Calculated properties

Compound	Space group	System	Functional	Eu Mössbauer isomer shift with respect to EuF3 [mm/s]	Mössbauer quadrupole coupling of europium [mm/s]	Eu-site V_zz [×10²¹ V/m²]	EFG asymmetry parameter η at the Eu site
EuB4O7	Pmn21, orthorhombic	Eu-151 Mossbauer data	r²SCAN	-15.1	8.05	6.40	0.83